formula	space group	case	theory	remark	result
amorphous indium gallium zinc oxide with an atomic ratio of In:Ga:Zn = 2:1:1	-	In atom (neighbours O at 2.07, 2.16, 2.22, 2.31 and 2.42 Å; H at 1.88 Å; nearest metal Zn at 3.01 Å; 1.88 Å from the defect) at an O vacancy holding two H (charge 0; as two H on metals; the missing O was bonded to 2 In and 2 Zn; nearest metals Zn at 2.0 Å, In at 2.1 Å, In at 2.2 Å, Zn at 2.5 Å and Zn at 3.4 Å)	LAK ΔSCF on r²SCAN geometries	not checked against measurements; a learned potential made the glass	In 3d core-level binding energy shift relative to the In average in the defect-free film 0.17 eV
Si(100)(2×1) with 0.5 ML OH and 0.5 ML H paired on each dimer, with OH confined to one side of the row	-	surface O atom (bonded to H and Si, and to Hf of the adsorbate; level with the adsorbate-free surface's top heavy atom; one of 2 alike) beside intact adsorbed HfCl4, coverage 0.85 per nm²	r²SCAN on r²SCAN+rVV10 geometries	-	ground-state QTAIM charge of O -1.48 e; Bader charge of O with the core hole (hole charge included) -0.92 e; initial-state O 1s CLS range over like atoms (max − min) 0.09 eV
amorphous indium gallium zinc oxide with an atomic ratio of In:Ga:Zn = 10:1:1	-	In atom (neighbours O at 2.06, 2.08, 2.11, 2.11 and 2.25 Å; nearest metal In at 3.20 Å; 5.09 Å from the defect) at an O vacancy (charge +1; the missing O was bonded to 3 In and 1 Ga; nearest metals Ga at 1.9 Å, In at 2.3 Å, In at 2.5 Å, In at 2.8 Å and In at 3.5 Å)	LAK on r²SCAN geometries	a learned potential made the glass; this form is never the stable one in HSE06	s-orbital spin population in the atom's PAW sphere 0.004 electrons; spin-up minus spin-down p occupancy of the atom's PAW sphere 0.003 electrons; l = 2 spin population in the atom's PAW augmentation sphere 0.001 electrons
initially bare wurtzite ZnO(10-10) with 0.7 O per 100 Å² each replaced by 2 Cl	-	removal of one surface atom as ZnCl2(g), 1.34 nm² cell	r²SCAN+rVV10	not checked against measurements; an upper bound	E_rem, lowest value among the sites found, any ligands sourced from the surface 3.92 eV
amorphous In-Ga-O with In:Ga = 1:2	-	Ga atom (neighbours O at 1.89, 1.93, 1.94, 1.97 and 2.22 Å; nearest metal In at 2.99 Å; 2.28 Å from the defect) at interstitial H (charge +1; as a hydroxyl; nearest metals Ga at 2.3 Å, In at 2.5 Å, In at 2.5 Å, Ga at 2.7 Å and Ga at 2.9 Å)	LAK ΔSCF on r²SCAN geometries	not checked against measurements; a learned potential made the glass; without the cell's charged background, about 0.2 eV higher per unit of positive charge	Ga 2p core-level binding energy shift relative to the Ga average in the defect-free film 0.41 eV
gaseous CO2⁺	-	doublet, cation of: carbon dioxide	ωB97X-D3(BJ)	-	harmonic vibrational frequency of mode 1 of 4 (ascending order) 492 1/cm; harmonic vibrational frequency of mode 2 of 4 (ascending order) 593 1/cm; harmonic vibrational frequency of mode 3 of 4 (ascending order) 1237 1/cm; harmonic vibrational frequency of mode 4 of 4 (ascending order) 1332 1/cm
the aqueous cleavage of the Si-N bond of Si(NH2)3-NHSi(NH2)3 (a cluster model of silicon nitride) by OH⁻	-	3 further explicit waters, etchant at 1 mol/L, associative path	LC-ωPBE-D3(BJ)/SMD//B3LYP-D4	this method missed its lab check; in ωB97M-V/SMD it lies below a neighboring minimum, so is no barrier from that side	Gibbs free energy change from the isolated reactants to the second transition state (hydrogen transfer) at 25 °C 45.0 kJ mol⁻¹
gaseous HfCl4(C2H4)	-	name: tetrachloro(ethylene)hafnium	PBE0-D3(BJ)//ωB97X-D3(BJ)	not checked against measurements	vertical IE 10.45 eV; EA_v 0.84 eV; EA (adiabatic) 2.03 eV; vertical electron detachment energy of the anion 3.32 eV
OH-terminated m-HfO2(-111) (terminal OH: 2.3 nm⁻², bridging OH: 2.3 nm⁻²)	-	W atom (in F5W; bonded to 5 F, and to 2 O of the surface) of the adsorbed product of the step O-H* + WF6 → O-WF5* + HF, coverage 0.76 per nm²	r²SCAN ΔSCF on r²SCAN+rVV10 geometries	its lab check passed, but had no case like this; its calibration, in a metal, may not carry over; the product may have lower forms; less sure, as electrons probably drifted into a level that the hole pulls down; functionals disagree widely; less sure for a transition metal in a compound	tungsten 4f7/2 ionisation energy referred to the adsorbate-free surface's vacuum level after calibration against a single measured line 41.63 eV
H interstitial in 4:1:1 (In:Ga:Zn) amorphous In-Ga-Zn oxide	-	charge -1, as a hydroxyl whose O is bonded to In at 2.14 Å, In at 2.21 Å, with the next O 1.81 Å from H	r2SCAN	a learned potential made the glass; this method's wavenumbers just missed their lab check	harmonic O-H stretching frequency 3340 1/cm; bond length d(O-H) 0.985 angstrom; q_Bader(H) 0.60 e
Si-N cleavage reaction in silicon nitride wet etching by aqueous H2PO4⁻ (model cluster Si(NHSiH3)3-NH2)	-	3 further explicit waters, etchant at 1 mol/L, associative path	B3LYP-D4/C-PCM	this method missed its lab check; ωB97M-V's Si-N barriers are far below those from measured etch rates	free energy rise between the two structures that determine the ωB97M-V barrier (25 °C) 42.1 kJ mol⁻¹
Lu adatom on Al2Lu(111) (C15 phase, Al-terminated)	-	ideal cut, lowest-energy termination	r2SCAN	this method missed its lab check on pure metals' adatoms; uses lower magnetic states in which it wasn't relaxed	hopping barrier 1.81 eV; total activation energy of diffusion (E_form + E_mig), stoichiometric crystal at 300 °C 2.32 eV
a-Al2O3 with a surface OH coverage of 7.2 per nm²	-	reaction InMe3 → InC2H6* + CH3* (InMe3 = trimethylindium), 1.11 nm² cell, gas at 10 Pa	transition-state theory on HSE06-D3(BJ)//r²SCAN+rVV10	r2SCAN+rVV10 missed its lab check on sticking probabilities; includes a surface proton's move; one patch of a glass that a learned potential made; the slab has a lower form	log k (base 10, k in s⁻¹) for the surface reaction from the adsorbed state at 250 °C 8.0
3C-SiC	F-43m	Er on C's site, with the pure elements as reservoirs	rev-vdW-DF2 with HSE06 band edges	not converged with the cell's size; the guest's 4f shell is frozen; not checked against measurements	formation energy with the Fermi level at midgap 8.57 eV; q minimizing the formation energy E_f(q) at E_F = E_g/2 above the VBM 2 e
AlN (aluminum nitride)	-	Pb substituting for Al (PbAl), charge -1, no free-carrier scattering, averaged over directions	r²SCAN + T-matrix and Boltzmann transport	this method missed its lab check on dopants that give free carriers; the defect's scattering is probably a little low	phononic thermal conductivity at room temperature with 1 × 10¹⁷ defects per cubic centimeter 339 W/mK; k_L (300 K, defect conc. 1e18 cm⁻³) 314 W/mK; k_L (300 K, defect conc. 1e19 cm⁻³) 231 W/mK; k_ph (300 K, defect conc. 1e20 cm⁻³) 92.0 W/mK; lattice thermal conductivity at room temperature for a defect concentration of 1 × 10²¹ cm⁻³ 20.9 W/mK
isolated Ir adatom on strained Co(0001) (in-plane ε_xx = ε_yy = −1.5%)	-	-	RPBE	not checked against measurements	hopping diffusion barrier E_hop along the lowest-barrier direction 0.141 eV
In_4 cluster on the clean TiN(100) surface	-	lowest form found, unreacted with the surface	RPBE	the same calculation in r2SCAN+rVV10 missed its lab check; the program warned about an electronic state	adatom detachment energy (one atom, final state an isolated adatom) 0.95 eV
amorphous In2O3	-	O atom (bonded to 4 In; 3.63 Å from the defect) at interstitial H (charge +1; as a hydroxyl; nearest metals In at 2.7 Å, In at 2.7 Å, In at 2.8 Å, In at 3.1 Å and In at 3.3 Å)	HSE06 on r²SCAN geometries	such values missed their lab check; a learned potential made the glass; includes a lasting rearrangement of the glass	¹⁷O quadrupole coupling constant (C_Q) -2.53 MHz
rock-salt-structured MgO with Mg-site Be substitution (1 in 16 f.u.)	-	(111) film at +2% biaxial strain, space group Cm	r²SCAN+rVV10	not checked against measurements	strain energy E_strain relative to the zero-stress cell 17.0 meV per formula unit; ⟨σ_∥⟩ (tension positive) 7.2 GPa
gaseous GaMe2(tBu)	-	name: (tert-butyl)dimethylgallium	ωB97X-D3(BJ)	-	Hirshfeld partial charge on gallium 0.50 e; stockholder (Hirshfeld) charge on each methyl ligand -0.17 e; Hirshfeld charge of the tBu ligand -0.16 e
gas-phase ion-pair formation e⁻ + WMe6 → WMe5⁺ + CH3⁻ + e⁻	-	-	B2GP-PLYP-D3(BJ)//ωB97X-D3(BJ)	not checked against measurements	thermochemical threshold at 0 K 8.06 eV
an O vacancy near the interface of SiO2 on the polar faces of 4H-SiC	-	0.7 Å into the amorphous SiO2 from interface 2, the C face, (000-1), of 4H-SiC against SiO2, at a site bonded to 1 C + 1 Si	TASK	one site in one model; one charge is only metastable; the defect moves or rebonds away from this site; the same calculation in HSE06 missed its lab check	position of the 0/-2 charge transition level relative to the valence-band maximum of 4H-SiC 3.09 eV
the gas-phase dissociative electron attachment e⁻ + Cu(acac)(CNMe) → Cu(CNMe) + acac⁻	-	CNMe: methyl isocyanide, acac: acetylacetonato	B2GP-PLYP-D3(BJ)//ωB97X-D3(BJ)	not checked against measurements	thermochemical threshold at 0 K 1.86 eV
single Ru_Co defect in the first atomic layer of CoSi2(110) (Co/Si termination)	-	-	r²SCAN+rVV10 on rescaled rev-vdW-DF2 geometries	the same calculation in rev-vdW-DF2 missed its lab check on pure metals	incorporation energy of Ru in place of Co with respect to crystalline Ru and ferromagnetic crystalline Co -0.28 eV; E_seg (vs. equivalent site 3.8 Å deep, negative when this site is preferred) -0.99 eV